Calculated properties

At the ωB97M-V/SMD//B3LYP-D4 level, aq. H2O2 oxidation of In(OH)2(H2O)-AsH2 (In-As bond, InAs cluster model) (with 3 extra water molecules treated explicitly, 1 mol L⁻¹ etchant, oxidation via a multistep mechanism) (remark: this method missed its lab check; the change with temperature is unreliable; probably too high, as this functional overestimates saddles with a long O-O bond; the metal has fewer neighbors than in many solids, so may react far more easily than its film; the metal may hold too few waters; ωB97M-V's barriers on metals are below measured ones) shows a log10(k_Eyring/s⁻¹) per bond at 80 °C with 1 mol/L etchant of -4.5.

At the r2SCAN on r2SCAN+rVV10 geometries level, a C atom (bonded to 3 H and N; one of 6 alike) of intact adsorbed ZrCp(NMe2)3 on bare W(110) (coverage 0.88 per nm²) (remark: partly dissociated, with a bond stretched by over 18%) shows a Bader charge on C in the ground state of 0.27 e, a Q_Bader of C (final state, incl. core-hole charge) of -0.81 e, a ΔN_Bader of the adsorbate (core-hole state minus ground state, overestimates charge transfer) of 0.63 and a peak-to-peak variation of the initial-state carbon 1s shift among like atoms of 0.46 eV.

At the PBEsol level, randomly placed Ti atoms on Si sites in TiSi in Pnma (3.1 per 100 lattice sites, or 6% of the Si sites, begun with parallel moments) (remark: relaxed without spin) shows a theoretical density of 4.36 g/cm3 and a ΔV/V_0 vs. the defect-free crystal with equal site count (uncertainty ≥ 0.5 percentage points) of 1.2 %.

At the ωB97X-D3(BJ) level, the reactant complex of the gas-phase ligand exchange Co(tmeda)Cl2 + SiH2Cl2 → CoH(tmeda)Cl + SiHCl3 (quartet; tmeda: tetramethylethylenediamine) shows a d(Si–Cl) for the bond formed by the reaction of 3.17 Å and a Si–Cl Mayer BO (bond made in the reaction) of 0.11.

According to r²SCAN, S solute at the (20-21)[1-210] symmetrical tilt grain boundary in hcp Ru (most compressed Ru substitutional site, solute coverage 1/0.72 nm⁻²) (remark: this method missed its lab check) has an energy change on moving the solute from a substitutional site in bulk Ru to the segregation site of -0.41 eV.

According to r2SCAN+rVV10, Si adatom defect on a suspended 1T-SnS2 monolayer (remark: depends on the cell's size; at one charge the adatom has sunk in, nearly as a split interstitial; the carrier is lower when delocalised; the same atoms are lower as another defect; such values missed their lab check) has a (-1/0) acceptor level above the valence band of 2.54 eV, a (-1/0) acceptor level below the conduction band of -0.59 eV and an ε(0/-1) vs. vacuum of -4.57 eV.

At the r2SCAN+rVV10 level, the (10-10) surface of wurtzite (P63mc) ZnO (water chemical potential of -1.5 eV referenced to the isolated H2O molecule at 0 K, most stable termination found) (remark: not checked against measurements) shows a water surface coverage of 6.0 H2O per nm².

At the r2SCAN with half a core hole level, an O atom (neighbours Zn at 1.92 Å (which has 4 O), In at 2.05 Å (5 O), In at 2.12 Å (5 O); 2.5 Å from the defect) at an O vacancy (charge +2; the missing O was bonded to 3 In and 1 Zn; nearest metals In at 2.3 Å, In at 2.5 Å, In at 2.6 Å, In at 2.8 Å and Zn at 2.9 Å) in amorphous InZnO_x (In/Zn = 2/1) (broadened by 1 eV, energy scale aligned to the experimental peak of ZnO) (remark: not checked against measurements; a learned potential made the glass; includes a lasting rearrangement of the glass) shows an absolute height of the 1st of 5 peaks in the oxygen K-edge absorption spectrum of 0.83 Mb, a peak absorption cross section at the oxygen K edge (2nd peak out of 5) of 0.88 Mb, an O K-edge absorption cross section at the 3rd of 5 peaks of 0.81 Mb, a σ_abs at the 4th of 5 O K-edge maxima of 0.66 Mb and a σ_abs at the 5th of 5 O K-edge maxima of 0.48 Mb.

At the rev-vdW-DF2 level, an ordered monolayer of the alcohol C4H10O (R-OH → RO* + ½ H2, R = butyl) on Pt(111) (clean surface) (5 molecules/nm², 1 per cell) (remark: this kind of calculation missed its lab check) shows a height of the monolayer's topmost atom above that of the uncoated surface, excluding hydrogen atoms of 6.0 Å.

According to BEEF-vdW on rev-vdW-DF2 geometries, an ordered monolayer of the phosphonic acid C4H11O3P (R-PO(OH)2 → RPO3H* + H*, R = butyl, H* on a surface anion) on bare rutile TiO2(110) (5.23 molecules per nm², 2 per cell) (remark: not checked against measurements; sensitive to the slab's thickness; not every molecule is bonded to the surface; protons moved, so the layer isn't quite the equation's product) has a per-molecule reaction energy ΔE_r (from the uncoated surface and gaseous reactant, ΔE_r < 0 favorable) of -1.47 eV.

At the r²SCAN level, an O atom (bonded to 4 In; 3.83 Å from the defect) at interstitial H (charge -1; as a hydroxyl; nearest metals Ga at 2.3 Å, In at 2.3 Å, In at 2.6 Å, In at 2.9 Å and Ga at 2.9 Å) in amorphous mixed oxide of indium, gallium and zinc in the atomic proportions 3:2:1 (remark: such values missed their lab check; a learned potential made the glass; it may ionize in a larger cell; metals trap two of the electrons, and in HSE06 such forms are almost never as stable as charge +1) shows a ¹⁷O quadrupolar coupling constant C_Q of -2.18 MHz and a quadrupole asymmetry parameter η of 0.48.

At the HSE06 on r2SCAN geometries level, a Zn atom (bonded to 4 O; 2.64 Å from the defect) at an O vacancy holding one H (charge -1; as H on metal; the missing O was bonded to 3 In and 1 Zn; nearest metals In at 2.0 Å, In at 2.1 Å, Zn at 2.4 Å, Zn at 3.2 Å and Zn at 3.2 Å) in amorphous mixed oxide of indium, gallium and zinc in the atomic proportions 2:1:3 (remark: such values missed their lab check; a learned potential made the glass; it may ionize in a larger cell; metals trap two of the electrons, and in HSE06 such forms are almost never as stable as charge +1; includes a lasting rearrangement of the glass) shows an electric quadrupole interaction constant C_Q(⁶⁷Zn) of 19.7 MHz.

At the G0W0@ωB97X-D3(BJ)//ωB97X-D3(BJ) level, gaseous Co(acac)(C2H4) (name: (acetylacetonato)(ethylene)cobalt) (remark: not checked against measurements) shows an IE of occupied level 19, numbered from the top with degenerate levels merged of 12.8 eV, an IE of occupied level 20, numbered from the top with degenerate levels merged of 12.9 eV, an IE of occupied level 21, numbered from the top with degenerate levels merged of 12.9 eV, an IE of occupied level 22, numbered from the top with degenerate levels merged of 12.9 eV, an IE of occupied level 23, numbered from the top with degenerate levels merged of 13.5 eV and an IE of occupied level 24, numbered from the top with degenerate levels merged of 13.7 eV.

According to r2SCAN ΔSCF, Zr incorporated on the Y sublattice next to Zr incorporated on the Y sublattice in cubic Y2O3 (charge 0, on the Y site with 6 O at 2.25 to 2.33 Å, atom: Zr with 6 O at 2.10 to 2.72 Å, part of the defect) (remark: such values missed their lab check, which had only other elements) has a Zr 3d BE shift referenced to the zirconium-on-yttrium defect with charge +1 of -1.54 eV, an initial-state contribution to the Zr 3d core-level shift relative to substitutional Zr on the Y site in charge state +1 of -0.82 eV and a Zr 3d XPS shift due to final-state effects (referenced to zirconium substituting for yttrium in the +1 charge state) of -0.72 eV.

According to PBEsol on rescaled r2SCAN geometries, the C-O pair (interstitial C and interstitial O) in Mo in Im-3m, no. 229 (108 atoms in the defect-free supercell) (remark: not checked against measurements; the interaction reaches far, so further shells and periodic images may matter) has a binding energy E_b in the most energetically favorable arrangement identified (positive values indicate attraction) of 0.478 eV.

At the r²SCAN level, vacancy-assisted Re migration in Ti2CN in I41/amd, no. 141 (atomically ordered alloy, impurity substituting for titanium and paired with a vacant titanium site) (remark: not checked against measurements; activation energies built on it missed their lab check) shows a migration energy along [100] of 4.41 eV, an upper bound on the migration barrier for three-dimensional diffusion of 4.93 eV and a highest transition-state energy among the impurity hops, referenced to the ground-state impurity–vacancy complex of 4.41 eV.

According to binary-encounter-Bethe (BEB) theory on G0W0 levels//ωB97X-D3(BJ), gaseous CrOCl3 (name: trichlorooxochromium) (remark: not checked against measurements) has an electron-impact total ionization cross section (TICS) at 100 eV of 14.1 Å², an electron-impact total ionization cross section (TICS) at 200 eV of 11.4 Å², an electron-impact total ionization cross section (TICS) at 500 eV of 6.86 Å² and an electron-impact total ionization cross section (TICS) at 1000 eV of 4.19 Å².

According to r²SCAN, Sn substituting for Au at the Σ7 (321)[-111] symmetric tilt grain boundary in fcc Au (one Sn atom per 0.32 nm² of boundary, pulled along its normal at 0 K with the lateral lattice held, 44-site bicrystal 5.1 Å across at its narrowest with boundaries 12 Å apart) (remark: not checked against measurements) has a relative change in theoretical tensile strength from the clean GB of -23.0 %.

According to transition-state theory on ωB97M-V//r2SCAN+rVV10, the reaction NH3(g) + CH3* → NH2* + CH4(g) (exchange with a surface group; the molecule's H atom bonds to the surface group's C atom, and the rest of the molecule stays on the surface) at a surface B atom next to N on otherwise bare GaN(10-10) (with an H-terminated N neighbour, 1.32 nm² supercell) (remark: not checked against measurements) has a log10(rate/s⁻¹) per free site from the gas at 1 Torr, 700 °C of 0.5, a log10(rate/s⁻¹) per free site from the gas at 1 Torr, 900 °C of 0.9, a log10(rate/s⁻¹) per free site from the gas at 1 Torr, 1100 °C of 1.2, a log10[k(700 °C)/s⁻¹], starting from the adsorbed state of 3.6, a log10[k(900 °C)/s⁻¹], starting from the adsorbed state of 5.3 and a log10[k(1100 °C)/s⁻¹], starting from the adsorbed state of 6.5.

At the PBEsol level, Sn4Ni3 in C2/m, no. 12 (remark: not checked against measurements) shows an areal ballistic conductance for transport normal to the (001) plane of 0.497 ×10¹⁵ S/m², an areal ballistic conductance for transport normal to the (100) plane of 0.433 ×10¹⁵ S/m², an areal ballistic conductance for transport normal to the (010) plane of 0.638 ×10¹⁵ S/m², an areal ballistic conductance for transport normal to the (110) plane of 0.619 ×10¹⁵ S/m², an areal ballistic conductance for transport normal to the (101) plane of 0.439 ×10¹⁵ S/m² and an areal ballistic conductance for transport normal to the (011) plane of 0.619 ×10¹⁵ S/m².

At the r²SCAN level, an O atom (bonded to 2 In and 2 Zn; 3.15 Å from the defect) at an O vacancy holding one H (charge -1; as H on metal; the missing O was bonded to 3 In and 1 Zn; nearest metals In at 2.0 Å, In at 2.0 Å, Zn at 2.3 Å, In at 2.5 Å and In at 3.7 Å) in amorphous mixed oxide of indium, gallium and zinc in the atomic proportions 5:1:3 (remark: such values missed their lab check; a learned potential made the glass; it may ionize in a larger cell; metals trap two of the electrons, and in HSE06 such forms are almost never as stable as charge +1; the sign means little, as η is near 1) shows a ¹⁷O quadrupolar coupling constant C_Q of -2.49 MHz and a quadrupole asymmetry parameter η of 0.98.

According to ωB97X-D3(BJ), the product complex of the gas-phase protolysis Sc(Me-amd)Cp2 + HCl → ScCp2Cl + HMe-amd (singlet; HMe-amd: N,N'-dimethylacetamidine, Me-amd: N,N'-dimethylacetamidinate) has an entropy relative to the separated reactants at 298 K and 1 bar of -170.3 J/(mol K) and a Hirshfeld fragment charge (first reactant) of 0.20 e.

According to HSE06 on r2SCAN geometries, a Ga atom (neighbours O at 1.85, 1.89, 2.04 and 2.12 Å; H at 1.68 Å; nearest metal Zn at 2.92 Å; 1.68 Å from the defect) at an O vacancy holding one H (charge 0; as H on metal; the missing O was bonded to 1 Ga and 3 Zn; nearest metals Ga at 2.0 Å, Zn at 2.0 Å, Zn at 2.5 Å, Zn at 2.5 Å and Zn at 2.8 Å) in amorphous GaZnO_x (Ga/Zn = 1/2) (remark: a learned potential made the glass; this form is never the stable one in HSE06) has a s-orbital spin population in the atom's PAW sphere of 0.002 electrons, a p-projected spin density integrated over the atomic PAW sphere of 0.004 electrons and a d contribution to the atomic spin moment inside the PAW sphere of 0.001 electrons.

At the DD-r2SCAN level, a H interstitial next to Cl incorporated on the C sublattice in 4H-SiC (C(h) site, total magnetization 0 μ_B (q = 0) and 1 μ_B (q = -1)) (remark: a lower electronic state was found; depends on the cell's size; such values missed their lab check) shows an E_opt (vertical), electron photoionization to the conduction band from charge -1 of 1.11 eV and a vertical emission energy for radiative capture of a hole by the defect in charge state -1 of 2.40 eV.

At the HISS level, a vacancy of Si next to interstitial H in β-Si3N4 in P63/m (net spin 0 μB at charge -1 and 1 μB at charge -2, in a metastable form at charge -2) (remark: one charge is never the lowest (negative U)) shows a configuration coordinate displacement ΔQ for the -1/-2 transition of 4.13 amu^½ Å and a largest atomic displacement between the -1 and -2 charge states of 0.92 Å.

According to r²SCAN, an ordinary Si-O bond near the interface of Al2O3 with Si(001) (0.0 Å into the Si from interface 1, the upper (001) face of Si against Al2O3, total charge 0, reaction: Si-O + HF → Si-F + H-O) (remark: one path at one site in one model; only H's modes are counted, with one too many at the saddle; not checked against measurements) has a change in forward barrier height due to zero-point energy, for hydrogen of -0.042 eV, a ΔZPE of the forward barrier for D of -0.030 eV, a change in reverse barrier height due to zero-point energy, H case of -0.075 eV, a zero-point energy correction to the reverse barrier for deuterium of -0.053 eV, a zero-point energy correction to the reaction energy, with hydrogen of 0.033 eV and a ZPE correction to the reaction energy (D) of 0.023 eV.

According to r2SCAN+rVV10//rev-vdW-DF2, Al(dmap)Cl2 adsorbed on Al-terminated Ni2Al3(10-11) (dmap: 1-dimethylamino-2-propoxide) (remark: the same calculation in rev-vdW-DF2 missed its lab check) has an adsorption energy, with more negative values meaning stronger binding of -2.20 eV and a formation energy with respect to solid Al and gas-phase CH4, H2O, NH3, HCl and H2 of -1.36 eV.

At the HSE06 level, a Ga-site vacancy close to the Al2SiO5/GaN(0001) interface (4.1 Å into the GaN from interface 2, the N face, (000-1), of GaN against Al2SiO5, at a site bonded to 4 N, Fermi level at the VBM of GaN, against α-Ga) (remark: one site in one model; the defect moves or rebonds away from this site; not converged with the cell's size; a hybrid's energy for a metal is a doubtful reference; not checked against measurements) shows a formation energy of the +3 charge state of 4.44 eV and a formation energy of the +2 charge state of 5.48 eV.

At the r2SCAN+rVV10 level, Sc-substituted wurtzite Zn0.67Mg0.33O (cation-site fraction 8.33%) with compensating cation vacancies (cation-site fraction 4.17%) (zero pressure, single Zn26Mg16Sc4O48 SQS realization, uniform (no nucleation or domain walls) switching through the layered hexagonal structure) shows a ferroelectric polarization P_s along c, half of the total reversal 2P_s of 62.9 μC cm⁻², a mean distance moved by the anions relative to the cations of 0.911 Å and an effective charge of an anion over its travel of -2.02 e.

According to RPBE//rev-vdW-DF2, the reaction Ti(CH3)Cp2* → Ti(CH3)(Cp)* + (Cp)* on Si-terminated C49-TiSi2(021) (axes a < c < b) (remark: this method puts whole depositions too far uphill) has a surface reaction energy ΔE, each adsorbate in its own cell of -0.03 eV.

At the harmonic transition-state theory on optB88-vdW//rev-vdW-DF2 level, the reaction Al(N(CH3)2)3* → Al(N(CH3)2)2* + N(CH3)2* on Al-terminated θ-CuAl2(001) precovered with 6.6 I per nm² (1.83 nm² cell) (remark: the same calculation in rev-vdW-DF2 missed its lab check on clean surfaces' barriers; the surface itself rearranges; only an estimate, as no saddle converged; may be too fast, as any rise to the separated fragments isn't counted; further bonds break past the saddle) shows a log10 of the forward rate coefficient in s⁻¹ at 200 °C of -28.1, a log10 of the forward rate coefficient in s⁻¹ at 300 °C of -20.8, a log10 of the forward rate coefficient in s⁻¹ at 400 °C of -15.6 and a log10(reaction probability per collision from the gas) at 300 °C, site blocking by the layer ignored of -29.7.

According to RPBE on rescaled r2SCAN geometries, He trapped at a vacancy of Si in ZrSi2 in Cmcm (the lowest of the inequivalent Si sites) (remark: not checked against measurements) has a common logarithm of the vacancy content per matrix atom that puts half of the He in He–vacancy complexes at 100 °C of -24.8, a common logarithm of the vacancy content per matrix atom that puts half of the He in He–vacancy complexes at 400 °C of -14.3 and a common logarithm of the vacancy content per matrix atom that puts half of the He in He–vacancy complexes at 800 °C of -9.5.